First-principles data

tetragonal Bi1 In1 O6 Sb1 [P42nm, no. 102] by HSE → calculated band gap with spin-orbit coupling 0.00 eV